| Formula | System | Theory | Remark | Surface segregation energy from an interstitial site in bulk Cu, solute at its most stable site on either fracture surface (negative if bound) [eV] |
|---|---|---|---|---|
| solute O atom at the [1$\bar{1}$0] symmetric tilt CSL boundary Σ19(331) in FCC Cu | 1 solute atom per 1.11 nm² | r²SCAN | not checked against measurements | -2.15 |